Calculated properties

formula; space group; case; theory; remark; result
c-Si; -; hafnium interstitial, total magnetic moment 2 μB for q = +2 and 3 μB for q = +1; HISS + one-dimensional multiphonon theory with HSE06 coupling; "the spin is unsure; from an extrapolated curve; other routes probably dominate; such values missed their lab check badly, and real capture can be far faster"; σ_p(T = 300 K) for direct multiphonon capture of a hole at a defect of charge +1 5.6e-23 cm²
clean (110) facet of W; -; "reaction HfCp2Me2 → Hf(C5H5)2Me* + Me* (HfCp2Me2 = bis(cyclopentadienyl)dimethylhafnium) at a full inhibitor layer of butylphosphonic acid (bound by BuPO3H2 → PC4H10O3* + ½ H2; 5.4 per nm²), 1.48 nm² surface unit cell"; rev-vdW-DF2//r2SCAN+rVV10; "not checked against measurements; a surface atom is drawn up, over an unknown barrier; from a constrained structure, not a true saddle; its electronic state is in doubt; the inhibitors move aside, over an unknown barrier"; "transition-state energy referenced to the reactants at infinite separation 11.48 eV; energy barrier with respect to the adsorbed state 12.01 eV; increase in TS energy caused by the inhibitor, relative to the uninhibited surface, each at its best site 13.36 eV"
gas-phase DEA reaction ZrOCl + e⁻ → ZrCl⁻ + O; -; -; PBE0-D3(BJ)//ωB97X-D3(BJ); not checked against measurements; thermodynamic threshold energy at 0 K 6.69 eV
initially clean rutile TiO2(110) with 5.2 adsorbed HCl molecules per nm²; -; removal of one surface atom as H2O(g), surface unit cell of 1.15 nm²; RPBE//r2SCAN+rVV10; "not checked against measurements; a rebuilt layer, which a real surface needn't reach; an upper bound; sensitive to the slab's thickness"; lowest removal energy found among the sites, with any ligands supplied by the surface 0.32 eV
the gas-phase reaction SiMe3Et → SiHMe3 + C2H4; -; -; transition-state theory on PBE0-D3(BJ); not checked against measurements; "base-10 logarithm of the high-pressure limiting rate constant (in s⁻¹) at 200 °C -28.3; base-10 logarithm of the high-pressure limiting rate constant (in s⁻¹) at 300 °C -21.1; base-10 logarithm of the high-pressure limiting rate constant (in s⁻¹) at 400 °C -16.0"
clean Cu(111) surface versus an a-Ta2O5 surface with 4.7 OH groups per nm²; -; "initial uptake of HfCl4 after the inhibitor pyridine (100 Pa; a full layer wherever it stays), 10 Pa precursor partial pressure"; transition-state theory on optB88-vdW//r2SCAN+rVV10 (no better than guessing on published processes); "r2SCAN+rVV10 missed its lab check on sticking probabilities; first steps on ideal surfaces, not a film's selectivity; one patch of a glass that a learned potential made; the limits are for a further step that takes 1 s or no time; the slab has a lower form; this approach missed its lab check on selectivity; uptake on Cu(111) is rough; uptake on Ta2O5 may be too high"; "lower bound on the base-10 logarithm of the uptake rate on Cu(111) relative to Ta2O5 at 150 °C -8.1; lower bound on the base-10 logarithm of the uptake rate on Cu(111) relative to Ta2O5 at 250 °C -9.6; lower bound on the base-10 logarithm of the uptake rate on Cu(111) relative to Ta2O5 at 350 °C -10.6; log10(uptake rate on Cu(111) / uptake rate on Ta2O5) at 150 °C, upper limit 0.0; log10(uptake rate on Cu(111) / uptake rate on Ta2O5) at 250 °C, upper limit 0.0; log10(uptake rate on Cu(111) / uptake rate on Ta2O5) at 350 °C, upper limit 0.0"
the gas-phase dissociative ionization e⁻ + InF2Br → InF2⁺ + Br + 2 e⁻; -; -; B2GP-PLYP-D3(BJ)//ωB97X-D3(BJ); not checked against measurements; thermodynamic threshold energy at 0 K 12.16 eV
gas-phase reaction Rh(CH2CHCHCH2)Cp → RhCp + CH2CHCHCH2; -; -; a collision-limit estimate on ωB97M(2)//PBE0-D3(BJ) with Lindemann falloff; "not checked against measurements; the products need a change of spin"; decadic logarithm of the maximum rate coefficient in s⁻¹ at 300 °C in 100 Pa of N2 -13.0
amorphous SiO2 film surface with an areal OH density of 4.1/nm²; -; reaction O-H* + EtI → O-C2H5* + HI (EtI = iodoethane), lateral cell area 1.45 nm², under 10 Pa of gas; transition-state theory on HSE06-D3(BJ)//r2SCAN+rVV10; "not checked against measurements; one patch of a glass that a learned potential made; the slab has a lower form"; "activation energy from the local Arrhenius slope for gaseous product desorption at 250 °C 0.53 eV; log10 of the desorption rate constant of the gaseous product in s⁻¹ at 250 °C 10.2"
Co(EtCp)2 adsorbed on Co(0001); -; -; rev-vdW-DF2; this method missed its lab check; "adsorption energy E_ads (negative = bound) -1.83 eV; E_form (ref. Co(s), CH4(g), H2(g)) 12.71 eV"
layer of Br(ads) on (Mo,N)-terminated β-Mo2N(001); -; 1.08 nm² surface supercell; rev-vdW-DF2; -; "work function at a coverage of 0.9 per nm² 4.25 eV; average QTAIM (Bader) charge per adsorbate at 0.9 nm⁻² -0.53 e; work function at a coverage of 1.9 per nm² 4.31 eV; average QTAIM (Bader) charge per adsorbate at 1.9 nm⁻² -0.52 e; work function at a coverage of 3.7 per nm² 4.58 eV; average QTAIM (Bader) charge per adsorbate at 3.7 nm⁻² -0.51 e"
Hf0.25Zr0.75O2, polar orthorhombic phase (Pca21); -; fully relaxed, one Zr24Hf8O64 special quasirandom structure (SQS), single-domain, x_1 along the long axis and x_3 along P, with P referenced to fluorite; r2SCAN+rVV10; -; "frozen-ion piezoelectric constant e33 0.65 C/m2; e33^int -2.24 C/m2; clamped-ion C33 431 GPa"
Σ43 (761)[-111] symmetric tilt grain boundary in bcc Mo; -; -; r2SCAN; not checked against measurements; W_sep (work of separation) 4.66 J m⁻²
Pt2Mo-type VNi2; -; -; RPBE; not checked against measurements; "λ_ep 0.397; λ_tr (∥ a) 0.511; λ_tr (∥ b) 0.384; transport electron-phonon coupling strength λ_tr for current along c 0.445; ω_log 20.8 meV"
1,3-cyclohexadiene on Ru(10-15); -; 1.35 nm² cell, chd: 1,3-cyclohexadiene; rev-vdW-DF2; "not checked against measurements; at best metastable in rev-vdW-DF2"; mean adsorption energy per adsorbate at 2.2 per nm² (negative values mean binding) -2.63 eV
amorphous InGaZnO4 of low density (5.53 g/cm³); -; "O atom (bonded to 2 In, 1 Ga and 1 Zn; 3.58 Å from the defect) at an O vacancy holding two H (charge +2; as one H on metal and a hydroxyl; the missing O was bonded to 2 In and 2 Zn; nearest metals In at 1.9 Å, In at 2.1 Å, Zn at 2.4 Å, Zn at 3.1 Å and Ga at 3.6 Å)"; r2SCAN; "not checked against measurements; a learned potential made the glass; without the cell's charged background, about 0.2 eV higher per unit of positive charge; with the core hole its sign may differ"; "O 1s XPS binding energy shift (initial-state approximation) referenced to the mean of all O sites in the defect-free film 0.89 eV; initial-state contribution to the O 1s binding energy shift, referenced to the same atom with no defect present 0.03 eV"
amorphous In-Ga-Zn-O (In:Ga:Zn = 1:3:6); -; "In atom (neighbours O at 2.07, 2.10, 2.15, 2.19 and 2.31 Å; nearest metal Ga at 3.18 Å; 5.01 Å from the defect) at an O vacancy (charge +1; the missing O was bonded to 1 Ga and 3 Zn; nearest metals Ga at 1.8 Å, Zn at 1.9 Å, Zn at 2.3 Å, Zn at 2.7 Å and Zn at 3.0 Å)"; LAK on r2SCAN geometries; "a learned potential made the glass; this form is never the stable one in HSE06"; "s-projected atomic spin population (PAW sphere) 0.002 electrons; p-orbital spin population in the atom's PAW sphere 0.001 electrons; local d spin magnetization in the PAW sphere 0.001 electrons"
free pair of neutral germanium and arsenic atoms; -; zero of energy at infinitely separated atoms, lowest electronic state obtained; scalar-relativistic LDA; not checked against measurements; "interaction energy at a separation of 0.25 Å 10683.2 eV; interaction energy at a separation of 0.3 Å 6996.0 eV; interaction energy at a separation of 0.35 Å 4619.9 eV; interaction energy at a separation of 0.4 Å 3191.7 eV; interaction energy at a separation of 0.45 Å 2289.5 eV; interaction energy at a separation of 0.5 Å 1665.2 eV"
monoclinic HfO2; P21/c; defect pair of a missing oxygen atom and silicon replacing hafnium, charge -1, spin 1/2, on the O site with 3 Hf at a mean 2.08 Å, about C1 symmetry, nucleus: O with 1 Si at 1.74 Å and 2 Hf at 2.09 to 2.13 Å, 1.74 Å from the atom with the most spin; DD-PBE0 on HSE06 geometries; the sign means little, as η is near 1; quadrupolar coupling constant χ of oxygen-17 -2.60 MHz
aqueous reaction Si(CH3)3(OSi(OH)3) + H3PO4 → Si(CH3)3(OP(O)(OH)2) + Si(OH)4; -; undissociated solutes at 1 mol L⁻¹ in pure water, no explicit solvent molecules; ωB97M-V/SMD//B3LYP-D4; checked against only a few measurements; "reaction free energy at 25 °C -4.2 kJ/mol; electronic energy of reaction -4.3 kJ/mol"
tantalum and nitrogen co-doped monoclinic HfO2 (P21/c) with cation-site and anion-site dopant fractions of 6.25% and 3.12% respectively; -; zero pressure, one Hf30Ta2O62N2 SQS; HSE06; not checked against measurements; "shortest edge length of the pseudo-cubic unit cell 5.117 angstrom; intermediate pseudocubic lattice parameter 5.163 angstrom; longest pseudocubic lattice parameter 5.301 angstrom"
zinc-blende SiGe; -; defect pair of a missing silicon atom and phosphorus replacing silicon, an ordered alloy, charge 0, spin 1/2, about C1 symmetry, nucleus: Si with 4 Ge at 2.40 to 2.41 Å, 2.4 Å from the atom with the most spin; PBEsol on HSE06 geometries; the ground state is unsure; Voronoi spin population of the atom 0.042 electrons
amorphous In-Ga-Zn-O (In:Ga:Zn = 2:1:2); -; "O atom (bonded to 1 In, 1 Ga and 1 Zn; to 2 In and 1 Ga without the defect; 2.38 Å from the defect) at an O vacancy (charge +2; the missing O was bonded to 3 In and 1 Zn; nearest metals In at 2.1 Å, Zn at 2.1 Å, In at 2.3 Å, In at 2.7 Å and In at 3.3 Å)"; HSE06 on r2SCAN geometries; "such values missed their lab check; a learned potential made the glass; the sign means little, as η is near 1"; nuclear quadrupole coupling constant C_Q of ¹⁷O 4.79 MHz
h-BN; P63/mmc; C on N's site, at the measured lattice, charge 0, spin 1/2, about D3h symmetry, nucleus: B with 3 N at 1.45 Å, 3.32 Å from the atom with the most spin, mean of 2 alike; PBEsol on HSE06 geometries; -; "isotropic component of the boron-11 hyperfine interaction 0.33 MHz; axial part b of the boron-11 hyperfine tensor (where A∥ = a + 2b) 0.56 MHz; e²qQ/h for ¹¹B 3.46 MHz; Voronoi spin population of the atom 0.005 electrons"
substitutional silicon at the Hf site in the 180° polarization domain wall lying on (010) in Pca2_1 Hf0.5Zr0.5O2; -; with the tetragonal pattern kept and the polar layers in register, cations ordered in planes that alternate along c, at -2% biaxial strain across the polar axis, charge 0, defect at (0, 0, 0) of the non-polar parent's cell, one defect per 53 Å² of wall; r2SCAN+rVV10; "not checked against measurements; the wall slides freely from some places"; E_b to the domain wall (positive if attractive) 0.803 eV
free pair of neutral hydrogen and niobium atoms; -; Φ = V/V_C, with V_C the bare-nucleus Coulomb repulsion, lowest electronic state found; scalar-relativistic r2SCAN; not checked against measurements; "φ(r = 1.2 Å) 0.00233; φ(r = 1.3 Å) -0.00105; φ(r = 1.4 Å) -0.00361"
an adlayer of atomic Si on Si-terminated tetragonal WSi2(112); -; 1.24 nm² cell; rev-vdW-DF2; at best metastable in rev-vdW-DF2; "work function at a coverage of 19.3 per nm² 4.40 eV; average QTAIM (Bader) charge per adsorbate at 19.3 nm⁻² 0.00 e"
amorphous WO3 with 4.1 OH/nm² (model of the native oxide on W); -; "reaction [C4H12NSi]H* + MoCl5 → [C4H12NSi]MoCl4* + HCl at a full inhibitor layer of bis(dimethylamino)dimethylsilane (bound by SiMe2(NMe2)2 + 2 H* → SiC4H13N* + C2H7N; 2.0 per nm²), 1.46 nm² surface unit cell"; r2SCAN+rVV10; "not checked against measurements; one patch of a glass that a learned potential made; other bonds change too; the reference layer relaxed to a lower form"; "transition-state energy referenced to the reactants at infinite separation -0.36 eV; energy barrier with respect to the adsorbed state 0.32 eV"
uncovered (100) face of copper; -; "surface Cu atom (bonded to 8 Cu, and to O of the adsorbate; 0.1 Å above the adsorbate-free surface's top heavy atom; one of 3 alike) beside reacted MoO2Cl2 (split into ClMoO2 (on Cu) and Cl (on Cu)), coverage 0.99 × 10¹⁴ cm⁻²"; RPBE ΔSCF on r2SCAN+rVV10 geometries; "its lab check passed, but had no case like this; other products may be lower"; "binding energy of the Cu 2p3/2 photoemission line (zero at the Fermi level, calibrated using one measured line) 932.57 eV; Cu 2p3/2 chemical shift referenced to the substrate's own Cu 2p3/2 line -0.24 eV"
fluorinated (110) face of rutile-phase SnO2 carrying 9.3 fluorine atoms per square nanometer; -; reaction Sn* + 4 F* + HCl(g) → Sn vacancy + SnF3Cl(g) + HF(g) at a top Sn atom (originally bonded to 5 O and 1 F), surface unit cell of 1.29 nm²; HSE06-D3(BJ)//r2SCAN+rVV10; "r2SCAN+rVV10 missed its lab check on which materials etch; sensitive to the slab's thickness"; overall reaction energy per removed atom 5.24 eV
Sr/Ge co-substituted wurtzite AlN with cation-site fractions of 12.5% Sr and 12.5% Ge; -; zero pressure, one Al36Sr6Ge6N48 SQS; r2SCAN+rVV10; not checked against measurements; "a 3.211 angstrom; c 5.151 angstrom"
amorphous RuO2 film on Ru(0001) bearing 3.8 OH/nm² (model of the native oxide on Ru); -; "reaction O-H* + Ru(tmm)(CO)3 → O-Ru(CO)3(tmm·H)* (Ru(tmm)(CO)3 = tricarbonyl(trimethylenemethane)ruthenium) at a full inhibitor layer of bis(dimethylamino)dimethylsilane (bound by SiMe2(NMe2)2 + H* → SiC4H12N* + C2H7N; 1.9 per nm²), 1.57 nm² surface unit cell"; optB88-vdW//r2SCAN+rVV10; "not checked against measurements; from a constrained structure, not a true saddle; its electronic state is in doubt; one patch of a glass that a learned potential made; the true top may be higher"; "transition-state energy referenced to the reactants at infinite separation 0.95 eV; energy barrier with respect to the adsorbed state 1.68 eV; increase in TS energy caused by the inhibitor, relative to the uninhibited surface, each at its best site 1.13 eV"